DFT results

When the reaction O-SiMe3* + MoO2Cl2 → O-MoO2Cl* + SiMe3Cl (inhibitor's displacement; following O-H* + SiMe3(NMe2) → O-SiMe3* + HNMe2; the grafted Si is bonded to one O of the surface) on SiO2(101) surface (α-cristobalite) bearing 4.9 OH/nm² as single silanols (lateral cell area of 1.63 nm²) is calculated with transition-state theory on RPBE//r²SCAN+rVV10 (remark: not checked against measurements), the log10 of the rate in s⁻¹ per unoccupied site for gas-phase reactant at 1 Torr crossing the barrier at 100 °C is -41.9, the log10 of the rate in s⁻¹ per unoccupied site for gas-phase reactant at 1 Torr crossing the barrier at 200 °C is -33.3, the log10 of the rate in s⁻¹ per unoccupied site for gas-phase reactant at 1 Torr crossing the barrier at 300 °C is -27.7 and the log10 of the rate in s⁻¹ per unoccupied site for gas-phase reactant at 1 Torr crossing the barrier at 400 °C is -23.7.

We ran ωB97M-V//ωB97X-D3(BJ) on the gas-phase dissociation PhPO3H2⁺ → Ph + PO(OH)2⁺ (parent molecule: phenylphosphonic acid) (remark: not checked against measurements) and found that its energy change on dissociation at 0 K is 3.20 eV.

When the reaction 1/2 F2(g) → F(surface) on Ru(0001), with a quarter layer of O in hcp hollows (2×2), after adsorbing 11.9 F per nm² (1.01 nm² cell) is calculated with RPBE//r²SCAN+rVV10 (remark: r2SCAN+rVV10 missed its lab check; a rebuilt layer, which a real surface needn't reach), the mean ΔE_rxn from zero up to this coverage is -2.28 eV and the avg. reaction energy, initial coverage 7.9 nm⁻², final coverage as stated is -1.80 eV.

We ran rev-vdW-DF2 on the band of the antisymmetric C-H stretch of CH3 bonded to Si (6 modes per cell) at the reacting site after the step C-H* + SiMe3(NMe2) → C-SiMe3* + HNMe2 on diamond(111) with one C–H bond at each surface C atom (A_cell = 0.9 nm²) (remark: the product may have lower forms) and found that its average length of the stretching bonds is 1.103 Å.

When the formation of CH3COOH and SiF(GeH3)2(OGeH3) from CH3C(O)OOH and SiF(GeH3)3 in aqueous solution (purely implicit solvation in pure water, undissociated molecules at 1 M) is calculated with ωB97M-V/C-PCM//B3LYP-D4 (remark: checked against only a few measurements), the Δ_rG(25 °C) is -448.0 kJ/mol.

When the reaction Al(C2H5)(Cp)* → Al(Cp)* + C2H5* on Al-terminated Al3Ta(110) is calculated with rev-vdW-DF2 (remark: this method missed its lab check; no saddle was found on the path), the energy barrier of the proposed pathway from the adsorbed reactant is 0.20 eV.

When the reaction GaCH3(g) + H* → GaH(CH3)* (insertion in a surface bond) at a surface Ge atom next to Si on hydrogen-covered Si(001) with a (2×1) reconstruction (lateral cell size 2.36 nm²) is calculated with r²SCAN+rVV10 (remark: not checked against measurements), the activation energy E_a measured from the adsorbed state is 0.77 eV, the energy of the activated complex with the isolated reactants taken as zero is 0.09 eV and the E_a,rev is 1.57 eV.

We ran CCSD(T)//ωB97X-D3(BJ) on the gas-phase silylation reaction SnCl4 + SiHCl3 → Sn(SiCl3)Cl3 + HCl (remark: not checked against measurements) and found that its Δ_rH(298 K) is 51.1 kJ/mol.

When an isolated neutral Ar–Zn atom pair (lowest potential curve found, separated-atom asymptote set to zero) is calculated with scalar-relativistic CCSD(T) (remark: not checked against measurements), the interaction energy ΔE_int at 0.5 Å is 1047.8 eV, the interaction energy ΔE_int at 0.6 Å is 566.5 eV, the interaction energy ΔE_int at 0.7 Å is 317.9 eV, the interaction energy ΔE_int at 0.8 Å is 191.5 eV, the interaction energy ΔE_int at 0.9 Å is 122.5 eV and the interaction energy ΔE_int at 1 Å is 81.24 eV.

When adsorbed SiCH3 on the Si-terminated (111) surface of CoSi2 at a preadsorbed Si coverage of 16.1 atoms nm⁻² (lateral cell area: 1.12 nm²) is calculated with rev-vdW-DF2 (remark: this method missed its lab check on clean surfaces), the formation energy w.r.t. CH4(g) + SiH4(g) + H2(g) is 0.26 eV and the ΔΔE_ads vs. clean surface (positive = weaker binding) is 0.80 eV.

We ran DLPNO-CCSD(T)/CBS//B3LYP-D4 plus ωB97M-V/SMD solvation on the formation of SiHF(OH)2 and GeH4 from HF and SiH(OH)2(GeH3) in aqueous solution (purely implicit solvation in pure water, undissociated molecules at 1 M) (remark: checked against only a few measurements; the continuum hydrates HF too weakly) and found that its Δ_rG(25 °C) is -146.2 kJ/mol.

When the band of the Sn-F stretch of F bonded to Sn (6 modes per cell) on fluorinated rutile SnO2(110), with 4.7 terminal F and 4.7 bridging F per nm² (A_cell = 1.3 nm²) is calculated with r²SCAN+rVV10 (remark: not checked against measurements), the IR intensity per cell with the field normal to the surface is 150 km/mol.

We ran CCSD(T)//ωB97X-D3(BJ) on gaseous ZrEtCl3 (name: trichloro(ethyl)zirconium) (remark: not checked against measurements) and found that its vertical IP is 9.85 eV, its adiabatic ionization energy is 9.02 eV, its vertical first electron affinity is 0.57 eV, its EA (adiabatic) is 1.16 eV and its first VDE of the corresponding monoanion is 1.75 eV.

When the gas-phase dissociative electron attachment e⁻ + SbEt → Sb⁻ + C2H5 is calculated with PBE0-D3(BJ)//ωB97X-D3(BJ) (remark: not checked against measurements), the thermodynamic threshold energy at 0 K is 0.88 eV.

When CNH2* → CNH* + H* on the Si-terminated tetragonal MoSi2(112) surface is calculated with harmonic transition-state theory on optB88-vdW//rev-vdW-DF2 (remark: the same calculation in rev-vdW-DF2 missed its lab check on barriers), the lg(k_fwd/s⁻¹) at 200 °C is 1.7, the lg(k_fwd/s⁻¹) at 300 °C is 3.7, the lg(k_fwd/s⁻¹) at 400 °C is 5.1 and the log10 of the site-normalized backward rate constant in s⁻¹ at unit coverages, 300 °C is 2.0.

We ran HSE06 on B on Si's site next to O on C's site in 4H-SiC (space group P63mc) (4H polytype, charge 0, spin 1/2, on the hexagonal site of C and the quasi-cubic site of Si, about Cs symmetry, nucleus: B with 3 C at 1.65 Å, part of the defect and with the most spin) and found that its boron-11 quadrupole coupling constant (QCC) is 2.46 MHz, its quadrupolar asymmetry parameter η_Q is 0.02, its spin density integrated over the atom's Voronoi cell is 0.272 electrons, its local s-channel spin population (PAW-sphere projection) is 0.013 electrons and its p contribution to the site's PAW-sphere spin magnetisation is 0.135 electrons.

We ran PBEsol on a single Ti adatom on one layer of pseudomorphic Ti on Ta(110) (remark: the same calculation in r2SCAN+rVV10 missed its lab check on metal adatoms; functionals disagree on its spin; the added element's arrangement is assumed) and found that its adatom adsorption energy E_ads (gas-phase atom as zero, negative if bound) is -4.673 eV.

We ran optB88-vdW//rev-vdW-DF2 on N(CH3)2 on O-precovered Mo(110) (10.7 O/nm²) (lateral cell area: 1.12 nm²) (remark: the same calculation in rev-vdW-DF2 missed its lab check on clean surfaces; the layer has a lower arrangement that the search missed) and found that its formation energy w.r.t. CH4(g) + NH3(g) + H2(g) is 0.57 eV and its ΔΔE_ads vs. clean surface (positive = weaker binding) is 0.09 eV.

We ran r²SCAN-D4/SMD//B3LYP-D4 on the conversion of H2O2 + Sn(OH)3(OGa(OH)2(H2O)) to Ga(OH)2(OOH)(H2O) + Sn(OH)4 in water (purely implicit solvation in pure water, undissociated molecules at 1 M) (remark: checked against only a few measurements) and found that its Δ_rG(25 °C) is 10.0 kJ/mol.

We ran r²SCAN ΔSCF on r²SCAN+rVV10 geometries on an N atom (bonded to 2 C and Si) of intact adsorbed SiH3(NiPr2) on bare (110) face of RuAl (surface coverage 1.00 nm⁻²) (remark: its lab check passed, but had no case like this; at best metastable, as a reacted form is lower) and found that its Fermi-referenced N 1s XPS binding energy calibrated to a single measured peak is 398.43 eV.

We ran RPA on r²SCAN's orbitals on interstitial Li in amorphous MgAl2O4 (defect charge +1, ensemble average over cells) (remark: not checked against measurements; a learned potential made the glass; from 1 of 2 cells) and found that its migration-barrier difference from r2SCAN for moving 10 Å out of the lowest-energy site is 0.04 eV.

We ran r²SCAN+rVV10 on a surface Ni atom (bonded to 4 Si, and to Cl of the adsorbate; 0.2 Å above the adsorbate-free surface's top heavy atom) beside reacted SiHCl3 (split into Cl2HSi (on Ni and Si) and Cl (on Si)) on bare NiSi (010) substrate (Pnma axes, b < a, c) (surface coverage 0.89 nm⁻²) (remark: the thin slab distorts; the surface is metastable, as it has a lower form; other products may be lower) and found that its minimum bond distance r_min(Ni–Si) is 2.22 Å, its longest Ni–Si bond is 2.34 Å and its bond length between surface Ni and adsorbate Cl is 2.45 Å.

When an O atom (bonded to 1 Ga and 2 Zn at 1.83 to 1.95 Å) (the higher in coupling of 2 such) in non-crystalline InGaZnO4 formed by cooling at 3 kelvin per picosecond (defect-free, melt-quenched sample 2) is calculated with r²SCAN with semicore states (remark: such values missed their lab check; a learned potential made the glass), the ¹⁷O C_Q is 4.90 MHz.

We ran CCSD(T)//ωB97X-D3(BJ) on the gas-phase dissociative electron attachment e⁻ + OF → O⁻ + F (remark: not checked against measurements) and found that its thermodynamic threshold energy at 0 K is 0.73 eV.

When the gas-phase reaction SbH2Br → SbH2 + Br is calculated with a collision-limit estimate on CCSD(T)//PBE0-D3(BJ) (remark: not checked against measurements), the common logarithm of an upper bound on the high-pressure-limit rate constant in s⁻¹ at 200 °C is -12.6, the common logarithm of an upper bound on the high-pressure-limit rate constant in s⁻¹ at 300 °C is -7.7 and the common logarithm of an upper bound on the high-pressure-limit rate constant in s⁻¹ at 400 °C is -4.2.

When the gas-phase addition WO2Cl2 + SiH4 → W(SiH3O)(OH)Cl2 is calculated with ωB97M-V//ωB97X-D3(BJ), the Eckart tunneling correction factor for the highest transition state on the singlet pathway at 100 °C is 4.1, the Eckart tunneling correction factor for the highest transition state on the singlet pathway at 200 °C is 2.2, the Eckart tunneling correction factor for the highest transition state on the singlet pathway at 300 °C is 1.7 and the Eckart tunneling correction factor for the highest transition state on the singlet pathway at 400 °C is 1.4.

When an In atom (neighbours O at 2.05, 2.13, 2.20, 2.21 and 2.37 Å; H at 2.20 Å; nearest metal In at 3.09 Å; 2.2 Å from the defect) at interstitial H (charge 0; as H on metal; nearest metals Zn at 1.7 Å, In at 2.2 Å, Zn at 2.6 Å, Ga at 3.0 Å and Ga at 3.2 Å) in amorphous 5:1:3 indium-gallium-zinc oxide is calculated with HSE06 on r²SCAN geometries (remark: a learned potential made the glass; the structure isn't a minimum in HSE06; this method's Ga and In couplings were 30 to 70% too small in two measured radicals; the isotropic part lacks core polarization; this form is never the stable one in HSE06), the isotropic hyperfine interaction with the indium-115 nucleus is -143 MHz, the principal value of A(¹¹⁵In) with the smallest magnitude is -123 MHz, the principal value of A(¹¹⁵In) with the second-largest magnitude is -153 MHz and the principal hyperfine parameter A_ii of ¹¹⁵In (largest in magnitude) is -154 MHz.

We ran r²SCAN + T-matrix and Boltzmann transport on an Au_Zn center in zincite (zinc(II) oxide) (defect charge -1, Au in a relaxed off-site position, scattering by free carriers excluded, 1e20 defects per cm³) (remark: this method missed its lab check on dopants that give free carriers; the defect's scattering is probably a little low) and found that its average phonon-defect scattering rate at 1.5 THz due to force-constant changes only is 4.4 ns⁻¹, its average phonon-defect scattering rate at 2 THz due to force-constant changes only is 35 ns⁻¹, its average phonon-defect scattering rate at 3 THz due to force-constant changes only is 64 ns⁻¹ and its average phonon-defect scattering rate at 4 THz due to force-constant changes only is 65 ns⁻¹.

When the reaction Si-O + H2O → Si-OH + H-O of one molecule with one Si-O bond in B- and P-doped silica glass with B:P:Si = 3:2:14 (simulated as Si28B6P4O75) (single typical site: bond length 1.64 Å, Si under attack with 4 O neighbors, departing O with 2 Si neighbors and a bond angle of 128°) is calculated with transition-state theory on r²SCAN+rVV10 (remark: not checked against measurements; the glass is a bond-switching model; a higher saddle may lie on the way; no tunnelling or back reaction), the log10 prefactor (s⁻¹, incl. ZPE term, 25 °C) is 12.8, the log₁₀ of the elementary-step rate constant in s⁻¹ once the molecule has reached the bond, at 400 °C is -0.4, the log10 of the rate in s⁻¹, normalized per bond, at the equilibrium gas loading for 1 bar and 400 °C is -4.1, the log10 prefactor (s⁻¹, incl. ZPE term, 400 °C) is 12.1, the log₁₀ of the elementary-step rate constant in s⁻¹ once the molecule has reached the bond, at 900 °C is 4.7 and the log10 of the rate in s⁻¹, normalized per bond, at the equilibrium gas loading for 1 bar and 900 °C is -0.2.

We ran ωB97X-D3(BJ) on the transition state of the gas-phase oxidative addition NbCp(CO)3 + H2 → NbH2Cp(CO)3 (step 2 of 2 on the singlet surface) and found that its breaking H–H bond length is 1.15 Å, its MBO(H–H), bond broken by the reaction is 0.26, its niobium–hydrogen distance of the shorter bond formed during the reaction is 1.80 Å, its Mayer BO of the shorter Nb-H bond created by the reaction is 0.54, its Nb-H distance, longer of the reaction's new bonds is 1.81 Å and its Nb–H bond order (Mayer) for the longer of the bonds formed in the reaction is 0.63.

We ran HSE06 on NiAs-type PtPb (remark: not checked against measurements) and found that its total Fermi surface area, summed over both spins is 29.2 Å⁻², its average Fermi velocity is 11.8 ×10⁵ m/s and its electronic density of states at the Fermi energy, N(E_F) is 0.354 states/(eV atom).

We ran transition-state theory on r²SCAN+rVV10 (no better than guessing on published processes) on the initial uptake of tricarbonyl(trimethylenemethane)ruthenium after the inhibitor acetic acid (100 Pa; a layer with a one-molecule gap in each cell wherever it stays, which leaves SiOCH with none) on bare Ru(0001) surface versus a methylated amorphous SiO2 surface used to model SiOCH, with 2.8 Si-CH3 and 1.4 OH per nm² (p_precursor = 10 Pa) (remark: this method missed its lab check on sticking probabilities; first steps on ideal surfaces, not a film's selectivity; one patch of a glass that a learned potential made; the slab may have a lower form; this approach missed its lab check on selectivity; uptake on Ru(0001) is rough; uptake on SiOCH may be too low) and found that its log10(R_Ru(0001)/R_SiOCH) for uptake at 150 °C is -11.9.